DFT results

compound  symmetry  system  theory  remark  result  experimental value
rhombohedral MgLa<sub>2</sub>HfO<sub>6</sub> (magnesium lanthanum hafnium oxide)  R3  -  MACE-MPA-0 (machine-learned potential)  -  elastic tensor component C<sub>44</sub> 65.92 GPa; Poisson's ratio (Hill) 0.245; speed of sound (longitudinal, polycrystalline) 5.150 km s⁻¹; polycrystalline transverse sound velocity 2.994 km s⁻¹; Debye characteristic temperature from elastic data 416.2 K  -
ZrPd4Pt4  Cm  -  HSE06  -  volume 15 Å3/atom  -
orthorhombic Ca<sub>3</sub>SeSi<sub>3</sub>  Cmmm  -  HISS  -  volume 32 Å3/atom  -
tetragonal CsIK<sub>2</sub>O  P4/mmm  -  PBEsol  -  volume 33 Å3/atom  -
tetragonal dirubidium oxide  P4<sub>2</sub>/mnm  -  PBEsol  -  formation energy -1.0 eV/atom  Rb2O (antifluorite, Fm-3m): formation enthalpy = -330 kJ/mol, or -1.14 eV/atom (298 K)
monoclinic Al<sub>2</sub>AsGaInN<sub>3</sub>  Pm  -  PET-MAD-S 1.6 (machine-learned potential)  without LO-TO splitting  maximum zone-center phonon frequency (no LO-TO splitting) 606 cm⁻¹  -
rhombohedral Al<sub>2</sub>AsIn<sub>2</sub>P<sub>3</sub>  R3m  ε_[0001] = +1%, uniaxial  mBEEF  -  theoretical lowest direct band-gap energy E<sub>dir</sub> 1.454 eV  -
rhombohedral CdSeTeZn  R3m  same cell size and shape as HgZnSeTe  r2SCAN  -  theoretical lowest direct band-gap energy E<sub>dir</sub> 0.379 eV  -
tetragonal Br<sub>4</sub>In<sub>2</sub>Se  I4/mmm  -  PBEsol  without LO-TO splitting  maximum zone-center phonon frequency (no LO-TO splitting) 172 cm⁻¹  -
K4H2O2BrCl  Pm  -  vdW-DF-C09  -  theoretical lowest direct band-gap energy E<sub>dir</sub> 3.819 eV  -
Cu2InAlSe4  I-4  -  LDA  without LO-TO splitting  maximum zone-center phonon frequency (no LO-TO splitting) 345 cm⁻¹  -
TiAl2  Cmmm  -1% biaxial strain in the (100) plane  HSE03  without LO-TO splitting  maximum zone-center phonon frequency (no LO-TO splitting) 366 cm⁻¹  -